Computed values

wurtzite gallium mononitride, S-Cd pair (SN–CdGa), charge +1, spin 1/2, about C1 symmetry, nucleus: Ga with 4 N at 1.94 Å, 1.94 Å from the atom with the most spin
functional: DFT-HSE06
e²qQ/h for ⁶⁹Ga: 10.4 MHz
asymmetry parameter η: 0.54
Voronoi spin population of the atom: -0.006 electrons
s-orbital spin population in the atom's PAW sphere: -0.005 electrons
p contribution to the site's PAW-sphere spin magnetisation: -0.008 electrons
d-projected spin magnetization within the atom's PAW sphere: 0.009 electrons